Calculated properties

Q: What does LAK on r2SCAN geometries give for a Ga atom (bonded to 4 O; to 5 O without the defect; 2.42 Å from the defect) at an O vacancy (charge 0; the missing O was bonded to 2 Ga and 1 Zn; nearest metals Zn at 1.6 Å, Ga at 1.7 Å, Ga at 2.4 Å, Ga at 3.1 Å and Ga at 3.2 Å) in amorphous Ga-Zn oxide (Ga:Zn = 2:1) (remark: such values missed their lab check; a learned potential made the glass)?
A: The quadrupole coupling C_Q of ⁷¹Ga is 6.4 MHz.

Q: What does LDA give for perovskite-phase SrZrO3 with La occupying 1 of the Sr sites and N occupying 1 of the O sites in 8 formula units (cell relaxed to zero stress, most favorable configuration found, in space group Pm, pseudocubic coordinate system with a ≤ b ≤ c) (remark: not checked against measurements; includes local shifts around the defects)?
A: The mean polar displacement of Zr along a is 0.000 Å, the mean polar displacement of Zr along b is 0.005 Å and the mean polar displacement of Zr along c is 0.000 Å.

Q: What does B3LYP-D4/C-PCM give for the first intermediate in the aqueous oxidation of the Si-H bond of Si(OH)-H on an edge of a ten-atom cage cut from silicon and capped with H, as on a (100) face (a cluster model of silicon) by H2O2 with HCl (3 further explicit waters, etchant at 1 mol/L, its parts already together, multistep oxidation; at this point: adduct)?
A: The Si-H distance (bond to the leaving group) is 1.474 Å.

Q: What does rev-vdW-DF2 give for CH3CH(CH3)OH adsorbed on Ru(0001) precovered with 9.8 O per nm² (1.02 nm² cell) (remark: this method missed its lab check on clean surfaces)?
A: The adsorption energy (negative if bound) is -1.23 eV and the change in adsorption energy from the clean surface (positive if weaker) is -0.32 eV.

Q: What does r2SCAN+rVV10//rev-vdW-DF2 give for Ni(N,N'-diisopropylacetamidinate)2* → Ni(CH3CH(CH3)NC(CH3)NC(CH3)CH3)(N,N'-diisopropylacetamidinate)* + H* on Al/Ni-terminated NiAl(110) precovered with 7.3 CH3 per nm² (1.64 nm² cell, iPr-amd: N,N'-diisopropylacetamidinate) (remark: the same calculation in rev-vdW-DF2 missed its lab check on clean surfaces' barriers; it binds differently on the clean surface)?
A: The energy of the transition state less that on the clean surface, both relative to the gas is 1.28 eV.

Task: estimate the PBEsol result for the band of the antisymmetric Ge-H stretch of GeH2 bonded to two Ge (mixed with the antisymmetric Ge-H stretch of GeH2 bonded to Ge; one mode per cell) at the reacting site after the step Ge2H6(g) → Ge2H5* + H* (at the two atoms of one dimer (bare Si and bare Ge)) on clean (2 × 1) Si(001) surface (lateral cell size 2.4 nm²) (remark: the product may have lower forms).
Answer: mean length of the stretching bonds 1.538 Å

Q: What does B3LYP-D4/C-PCM give for the first intermediate in the aqueous cleavage of the Si-N bond of Si(NH2)2-NH in the ring Si(NH2)2NH(SiH2NH) (a cluster model of silicon nitride) by water (helped by H3PO4) (3 further explicit waters, etchant at 1 mol/L, associative path; at this point: adduct)?
A: The Si-O distance (new bond) is 1.922 Å.

Q: What does HSE06-D3(BJ)//r2SCAN+rVV10 give for the etch step (*Ge)2GeI2 + HI(g) → (*Ge)GeI3 + *GeH (HI breaking the Ge-Ge back bond; once the site has reacted with 1 HI) on H/Ge(100)-(2×1) with H-Ge-Ge-H dimers (periodic slab with a lateral area of 1.28 nm²) (remark: r2SCAN+rVV10 missed its lab check on barriers; a lower path may exist)?
A: The activation barrier (from the adsorbed state) is 1.31 eV, the transition-state energy (relative to the separated reactants) is 0.94 eV, the reverse barrier is 1.39 eV and the overall barrier (largest rise from any state to a later one) is 1.31 eV.

Task: estimate the PBE0-D3(BJ) on r2SCAN+rVV10 geometries result for the reaction Al-O + HBr → Al-Br + H-O of one molecule with one Al-O bond in vitreous Al3O3N (one 1.95 Å Al-O bond singled out for a low TS, attacked Al center bearing 4 O and 1 N, outgoing O attached to 3 Al with its other bonds 109° and 138° from the one that breaks) (remark: the same calculation in r2SCAN+rVV10 missed its lab check on reaction energies; a learned potential made the glass; other bonds change too; the search is unsure in glasses with a metal; the molecule falls apart with no barrier).
Answer: reaction energy (from the free gas and the empty glass, negative if favourable) 0.87 eV

Task: estimate the r2SCAN+rVV10 result for the reaction Sc* + F* + iPrOH(g) → Sc(OiPr)* + HF(g) at a top Sc atom (originally bonded to 5 F) on fivefold site on the (100) surface of ScF3 (lateral cell area of 1.62 nm²) (remark: not checked against measurements; includes a rearrangement of the surface).
Answer: reaction energy of the ligand's uptake 0.24 eV

Q: What does PBEsol give for Ar on Ta's site at the 1/2⟨111⟩ screw dislocation in Ta (Im-3m) (Burgers vector 1/2⟨111⟩, line along ⟨111⟩, one defect per 8.5 Å of line) (remark: the same calculation in r2SCAN missed its lab check)?
A: The binding energy to the dislocation (positive if they attract) is 0.57 eV.

Q: What does r2SCAN give for Mg on Si's site next to interstitial F in alpha-quartz SiO2 (P3221) (in its lowest form at each charge) (remark: the supercell may bias an open shell's anisotropy; not checked against measurements)?
A: The lowest principal value of the elastic dipole (positive if it expands the crystal) (charge -2, Fermi level at the valence band top) is 1.5 eV, the middle principal value of the elastic dipole (positive if it expands the crystal) (charge -2, Fermi level at the valence band top) is 5.6 eV and the highest principal value of the elastic dipole (positive if it expands the crystal) (charge -2, Fermi level at the valence band top) is 8.8 eV.

Task: estimate the HSE06 result for a defect pair of a C vacancy defect and O incorporated on the C sublattice (Vac(C)–O(C)) in 4H-silicon carbide (C(h) and C(k) sites, total magnetization 1 μ_B (q = +1) and 0 μ_B (q = 0)) (remark: such values missed their lab check).
Answer: relaxation energy (charge +1, from the geometry of charge 0) 0.48 eV, Huang Rhys factor (charge +1, from the geometry of charge 0) 9.4, effective phonon energy (charge +1, along the +1/0 configuration coordinate) 45 meV, relaxation energy (charge 0, from the geometry of charge +1) 0.52 eV, Huang Rhys factor (charge 0, from the geometry of charge +1) 9.3 and effective phonon energy (charge 0, along the +1/0 configuration coordinate) 51 meV

Q: What does optB86b-vdW on r2SCAN geometries give for interstitial Pd (Pd(i)) diffusion in WN (tungsten mononitride) (Pm-3m, no. 221) (remark: not checked against measurements)?
A: The migration barrier (in all three dimensions) is 3.97 eV, the solution energy at the highest saddle (against bulk Pd) is 7.54 eV, the energy of the true interstitial above the lowest form, where it takes a host atom's site is 0.57 eV and the migration barrier as a true interstitial, never resting on a host atom's site is 3.39 eV.

Task: estimate the harmonic transition-state theory on rev-vdW-DF2 result for the IrCl3* → IrCl2* + Cl* step on IrSi(011) with Si termination, axes b < a < c, and 19.1 Ir per nm² preadsorbed (simulation cell of 1.57 nm² in the surface plane) (remark: this method missed its lab check on clean surfaces' barriers; the surface itself rearranges; an adsorbed state may be short-lived; it may split as it lands; may be too fast, as any rise to the separated fragments isn't counted).
Answer: log10 of the forward rate constant in s⁻¹ (200 °C) 11.9, log10 of the forward rate constant in s⁻¹ (300 °C) 12.0 and log10 of the forward rate constant in s⁻¹ (400 °C) 12.1

Task: estimate the r2SCAN with semicore states result for a Ga atom (bonded to 5 O at 1.87 to 2.00 Å) in amorphous In-Ga oxide (In:Ga = 3:1) (defect-free, quenched sample 8) (remark: such values missed their lab check; a learned potential made the glass).
Answer: quadrupole coupling C_Q of ⁷¹Ga 24.8 MHz

Q: What does r2SCAN+rVV10 give for a freestanding (100)-oriented ZrO2 thin film 6 cation layers thick, cut from the ferroelectric orthorhombic Pca2_1 phase (c-axis polarization, substitution of 2 F for one O on both sides of the slab (2 per side, cell area 26 Å²)) (remark: not checked against measurements; the bare film is only metastable)?
A: The energy change from the bare film (per O replaced by 2 F, taking up HF and giving off H2O, negative if favorable) is -2.301 eV and the change in ionisation energy from the bare film (from the bulk band edge, mean of both faces) is 1.59 eV.

Q: What does LAK on r2SCAN geometries give for a Ga atom (bonded to 4 O; 3.43 Å from the defect) at interstitial H (charge +1; as a hydroxyl; nearest metals Ga at 2.3 Å, Zn at 2.4 Å, Zn at 2.8 Å, Ga at 3.0 Å and Ga at 3.3 Å) in amorphous Ga-Zn-O with Ga:Zn = 5:1 (remark: such values missed their lab check; a learned potential made the glass)?
A: The quadrupole coupling C_Q of ⁷¹Ga is 24.0 MHz.

Task: estimate the detailed balance with unit sticking on rev-vdW-DF2 result for adsorbed CH2CO on Ni–Si-terminated NiSi(010) (lattice constants ordered b < a < c) (remark: this method missed its lab check on binding energies).
Answer: log10 of the desorption rate constant in s⁻¹ (200 °C) -7.9, log10 of the desorption rate constant in s⁻¹ (300 °C) -3.4 and log10 of the desorption rate constant in s⁻¹ (400 °C) -0.2

Task: estimate the PBEsol ΔSCF on r2SCAN+rVV10 geometries result for an O atom (in a molecule with no bond to the surface; bonded to C and Ir; one of 6 alike) of intact adsorbed Ir(acac)3 on hydroxylated α-Al2O3(0001) surface with 15.3 bridging OH groups per nm² (surface coverage 0.73 nm⁻²) (remark: its lab check passed, but had no case like this).
Answer: core-level O 1s binding energy (from the vacuum level of the adsorbate-free surface, calibrated to one measured line) 536.62 eV and core-level O 1s binding-energy shift (relative to the substrate's own line) 2.28 eV

Task: estimate the PBEsol ΔSCF on r2SCAN+rVV10 geometries result for a surface Pt atom (bonded to 3 Pt, and to 2 C and Al of the adsorbate; 1.8 Å above the adsorbate-free surface's top heavy atom) beside the adsorbed product of the step AlMe2* → AlMe* + Me* (earlier: AlMe3 monomer dissociates at its bond to Me) on clean Pt(111) surface (surface coverage 0.94 nm⁻²) (remark: its lab check passed, but had no case like this; one Me had left the Al atom beforehand, which the equation doesn't show; the program warned about the relaxation's electronic state; the product may have lower forms).
Answer: core-level Pt 4f7/2 binding energy (from the Fermi level, calibrated to one measured line) 71.40 eV and core-level Pt 4f7/2 binding-energy shift (relative to the substrate's own line) 0.34 eV

Task: estimate the rev-vdW-DF2 on r2SCAN+rVV10 geometries result for one H2 molecule in vitreous Y2O3 (remark: not checked against measurements; a learned potential made the glass; for the intact gas, which may also react with the glass; in some cells counted from a lower form of the glass).
Answer: solution energy at the lowest site (from the free gas, negative if bound, median over 5 cells) 0.07 eV

Q: What does r2SCAN with a full core hole give for an O atom (neighbours Ga at 1.88 Å (which has 4 O), Ga at 1.95 Å (3 O), Zn at 2.01 Å (5 O), In at 2.32 Å (5 O); 2.52 Å from the defect) at an O vacancy (charge 0; the missing O was bonded to 2 In, 1 Ga and 1 Zn; nearest metals Zn at 1.5 Å, Ga at 1.7 Å, In at 2.2 Å, In at 2.7 Å and In at 3.2 Å) in In-Ga-Zn oxide (amorphous, 3:2:1 metal atomic ratio) (broadened by 1 eV, energy scale aligned to the experimental peak of ZnO) (remark: such values missed their lab check; a learned potential made the glass)?
A: The onset of the O K-edge absorption (where the cross-section reaches 0.25 Mb) is 531.96 eV, the centroid of the O K-edge absorption (over 528 to 548 eV) is 538.62 eV, the peak energy of the O K-edge absorption (1st of 2 peaks) is 535.8 eV and the peak energy of the O K-edge absorption (2nd of 2 peaks) is 540.2 eV.

Q: What does HSE06 ΔSCF give for an O atom (bonded to 3 Al at 1.81 to 1.88 Å; 1.8 Å from the defect's centre; 3.6 Å into the amorphous Al2O3 from the interface) at an O vacancy (charge +2; 5.2 Å into the amorphous Al2O3 from the interface) in a stack of a-Al2O3 on a-SiO2 (remark: atoms' shifts narrowly missed their lab check; one small model of the interface; includes a wider rearrangement of the stack)?
A: The core-level O 1s binding-energy shift (relative to the mean line inside the amorphous Al2O3 without the defect) is 1.52 eV.

Task: estimate the r2SCAN on HSE06 geometries result for a defect pair of Mo incorporated on the In sublattice and Al incorporated on the In sublattice (Mo(In)–Al(In)) in bixbyite indium oxide (charge +1, spin 1, on the In site with 6 O at a mean 2.18 Å and the In site with 6 O at a mean 2.19 Å, about C1 symmetry).
Answer: net spin on all the Al atoms 0.01 electrons, net spin on all the In atoms 0.07 electrons, net spin on all the Mo atoms 1.60 electrons and net spin on all the O atoms 0.33 electrons

Q: What does PBEsol on HSE06 geometries give for Be on Ga's site in beta-Ga2O3 (C2/m) (charge +1, spin 1, on the Ga site with 4 O at a mean 1.84 Å, about C1 symmetry, nucleus: Ga with 6 O at 1.91 to 2.13 Å, 4.25 Å from the atom with the most spin) (remark: a lower, rearranged state exists)?
A: The quadrupole coupling eQVzz/h of ⁶⁹Ga is 13.1 MHz and the net spin on the atom (in its Voronoi cell) is -0.004 electrons.

Task: estimate the harmonic transition-state theory on optB88-vdW//rev-vdW-DF2 result for H2* → 2 H* on aluminum-terminated Al3Ti(110) precovered with 8.6 iodine atoms per square nanometre (simulation cell of 1.4 nm² in the surface plane) (remark: the same calculation in rev-vdW-DF2 missed its lab check on clean surfaces' barriers; the surface itself rearranges; the layer rearranges into a lower form than its reference; an adsorbed state may be short-lived; the layer has a lower arrangement that the search missed; counts from the reactant's rearranged layer; the top may be too high, as its layer is in a higher form than the reactant's; the search may have missed a lower arrangement of the layer; may include a further rebuilding of the surface; a lower path may have been missed; DFT didn't follow the whole path).
Answer: log10 of the backward rate constant in s⁻¹ (300 °C, per site at unit coverages) -2.4

Task: estimate the r2SCAN result for polar orthorhombic (Pca21) HfO2 with Ce on 12.5% of the cation sites ((001) film at +2% biaxial strain, one quasi-random Hf28Ce4O64 cell, uniform polarization reversal with oxygen crossing the cation planes, through Pbcm) (remark: the same calculation in r2SCAN+rVV10 missed its lab check; real films switch at far lower fields).
Answer: intrinsic coercive field from the path's steepest slope (forward) 16.5 MV/cm and intrinsic coercive field from the path's steepest slope (backward) 16.5 MV/cm

Task: estimate the HISS result for a defect pair of an interstitial H atom and C incorporated on the O sublattice (H(i)–C(O)) in ordered Hf0.5Zr0.5O2 (Pc, no. 7) (at an O site coordinated by 1 Hf and 2 Zr (mean distance 2.11 Å), magnetic moment 0 μB in charge state +3 and 1 μB in charge state +2, metastable configuration in charge state +2) (remark: it has rearranged away from the named sites; one charge is never the lowest (negative U); the host also self-traps holes; such values missed their lab check).
Answer: emission width at 0 K (hole capture at charge +2) 0.56 eV

Task: estimate the RPBE on rescaled r2SCAN geometries result for a free-standing 0.71 nm thick (111) film of Au (Fm-3m) (3 atomic layers, with 6.8 Cl atoms/nm² adsorbed in an ordered layer on the top face, 300 K, current along [1-21]) (remark: not checked against measurements; the adsorbed atoms are so close that they probably repel and overlap).
Answer: ballistic conductance per width (Fermi level shifted by -0.2 eV) 6.98 G₀/nm, ballistic conductance per width (Fermi level shifted by -0.1 eV) 7.29 G₀/nm, ballistic conductance per width (Fermi level shifted by +0.1 eV) 6.61 G₀/nm and ballistic conductance per width (Fermi level shifted by +0.2 eV) 6.63 G₀/nm

Task: estimate the HISS result for hydrogen interstitial defect in a-In-Sb-O, In/Sb = 5/1 (remark: a learned potential made the glass; not checked against measurements; some of its traps are shallow in r2SCAN, and may ionise in a larger cell).
Answer: standard deviation over sites of the transition level (+1/-1) 0.24 eV and standard deviation over sites of the transition level (+1/-1, after any downhill hop at each charge) 0.27 eV

Q: What does RPBE give for a defect pair of an Al vacancy defect and an interstitial O atom (Vac(Al)–O(i)) in Al8Mo3 (C2/m, no. 12) (vacant Al 4i site, closest neighbor Al (2.68 Å), cell angle β = 101°) (remark: not checked against measurements)?
A: The formation energy relative to that of O's most stable site (extreme Al-rich limit, where a native defect costs no energy) is 2.88 eV, the formation energy relative to that of O's most stable site (extreme Mo-rich limit, where a native defect costs no energy) is 0.49 eV and the formation energy relative to that of O's most stable site (chemical potentials midway between their two extremes) is 1.25 eV.